DFT results

| compound | space group | system | functional | remark | density of electronic states g(E) within roughly 0.4 eV on either side of the Fermi level [states/eV per atom] |
|---|---|---|---|---|---|
| tetragonal Zn4PtMg5 | P4/mmm, #123 | lithium-on-magnesium substitution (Li(Mg)) (next to 6 Mg and 8 Zn), 1 out of 20 | GGA-PBEsol | doubtful | 0.274 |
| rhombohedral Pd2Te3 | R-3m, #166 | - | GGA-PBEsol | - | 0.537 |
| Ag2PdSn | P-6m2 | In substituting for Pd, 1 in 9 | r²SCAN | doubtful | 0.427 |
| orthorhombic Al3Ca4Si | Pmm2, #25 | neutral aluminum antisite on the silicon site (Al(Si)), 32-atom supercell | r²SCAN+D3(BJ) | - | 0.569 |